Calculations on Rh(CH2CHCH2)(CO)2* -> Rh(CH2CCH2)(CO)2* + H* on RhSi(011) with the MnP structure, Si-terminated, in the b < a < c setting with optB88-vdW//rev-vdW-DF2 (remark: this method puts whole depositions too far uphill) yield a ΔE_r (each adsorbed species calculated separately) of -0.09 eV.
Calculations on the reaction SiHCl* → SiCl* + H* on W(110) with rev-vdW-DF2 (remark: not checked against measurements) yield a ΔE_r (each adsorbed species calculated separately) of -0.49 eV.
With optB88-vdW//r²SCAN+rVV10, we obtain for the reaction O-[C3H9Si]* + Hf(NMe2)4 → O-Hf(NMe2)3* + [C3H9Si]NMe2 (Hf(NMe2)4 = tetrakis(dimethylamido)hafnium) at a full inhibitor layer of (dimethylamino)trimethylsilane (bound by SiMe3(NMe2) + H* → SiC3H9* + C2H7N; 3.0 per nm²), less one molecule per cell, on hydroxylated (-111) surface of monoclinic ZrO2, with 4.5 bridging OH groups per nm² (supercell area of 1.33 nm²) (remark: not checked against measurements) a ΔE_r for forming the adsorbed products from the non-interacting reactants of -0.12 eV.
With RPBE//rev-vdW-DF2, we obtain for the reaction cyclo[C(C(C)(CH))CCC(CH3)(O)CHCH]* + O* → cyclo[C(C(C)2)CCC(CH3)(O)CHCH]* + OH* on Ru(10-11) (remark: not checked against measurements) a ΔE_r (each adsorbed species calculated separately) of 0.82 eV.
Calculations on Ta(CH3C(CH2)CH3)F4* dissociation to TaF4* and CH3C(CH2)CH3* on Al-terminated Al3Ta(110) with r²SCAN+rVV10//rev-vdW-DF2 (remark: this method puts whole depositions too far uphill) yield a ΔE_r (each adsorbed species calculated separately) of 0.26 eV.
Calculations on the elementary step MoOF2* + * → MoOF* + F* on Mo(321) with rev-vdW-DF2 (remark: this method puts whole depositions too far uphill) yield a ΔE_r (each adsorbed species calculated separately) of -0.74 eV.
Calculations on the reaction HCl* + O* → OH* + Cl* on Si-terminated hexagonal MoSi2(10-11) with RPBE//rev-vdW-DF2 (remark: not checked against measurements) yield a ΔE_r (each adsorbed species calculated separately) of -0.85 eV.
With RPBE//rev-vdW-DF2, we obtain for the reaction Mo((CH3)3CNH2)N* → MoN* + (CH3)3CNH2* on Mo/N-terminated β-Mo2N(001) (remark: this method puts whole depositions too far uphill) a ΔE_r (each adsorbed species calculated separately) of 0.66 eV.
Calculations on the reaction Si-N + H2 → Si-H + H-N of one molecule with one Si-N bond in Si2N2O in the amorphous state (breaking one 1.88 Å bond picked so that both TS and product lie low in energy, where the target Si has 4 bonds to N and the outgoing N has 3 to Si, the breaking one meeting the others at 89° and 156°) with PBE0-D3(BJ) on r²SCAN+rVV10 geometries (remark: the same calculation in r2SCAN+rVV10 missed its lab check on reaction energies; a learned potential made the glass) yield a product-state energy with the free molecule plus empty glass as the zero of energy (negative = more stable) of -0.94 eV.
Calculations on the reaction HBr* → Br* + H* on Si/Ti-terminated C54-TiSi2(131) (axes a < b < c) with rev-vdW-DF2 (remark: not checked against measurements) yield a ΔE_r (each adsorbed species calculated separately) of -2.10 eV.
With rev-vdW-DF2, we obtain for the reaction Ta((CH3)3CN)(NH2)* → Ta((CH3)3CN)* + NH2* on N-terminated ε-TaN(10-11) (remark: this method puts whole depositions too far uphill) a ΔE_r (each adsorbed species calculated separately) of 0.18 eV.
With optB88-vdW//rev-vdW-DF2, we obtain for NH3* + F* → NH2* + HF* on Al-terminated RuAl(100) (remark: not checked against measurements) a ΔE_r (each adsorbed species calculated separately) of 1.59 eV.
With r²SCAN+rVV10, we obtain for the reaction Al-O + H2 → Al-H + H-O of one molecule with one Al-O bond in Al2O3 in the amorphous state (one representative bond, d(Al–O) = 1.78 Å, forming ∠Al–O–Al = 129° and 136°, attacked Al bound to 5 O, leaving O to 3 Al) (remark: this method missed its lab check on reaction energies; a learned potential made the glass; other bonds change too; the search is unsure in glasses with a metal; the attacked bond doesn't fully break) a product-state energy with the free molecule plus empty glass as the zero of energy (negative = more stable) of 1.80 eV.
With optB88-vdW//rev-vdW-DF2, we obtain for the dissociation step Al(N(CH3)2)3Cl(ad) → Al(N(CH3)2)3(ad) + Cl(ad) on the Al/Sc-terminated Al3Sc(111) slab (remark: this method puts whole depositions too far uphill) a ΔE_r (each adsorbed species calculated separately) of 0.07 eV.
Calculations on the reaction C2H6* → 2 CH3* on Si-terminated NbSi2(10-12) with RPBE//rev-vdW-DF2 (remark: not checked against measurements) yield a ΔE_r (each adsorbed species calculated separately) of -0.25 eV.
Calculations on the reaction S (adatom) + Si (top layer) → S (top layer) + Si (adatom) (an adatom's exchange into the top layer) on clean Si(001)-2×1 at an in-plane strain of −1.5% (surface supercell of 2.29 nm²) with RPBE//r²SCAN+rVV10 (remark: not checked against measurements; a bare dimer is flat rather than buckled in some state) yield a Δ_rE of 0.76 eV and a ΔE to the best-site product found of 0.58 eV.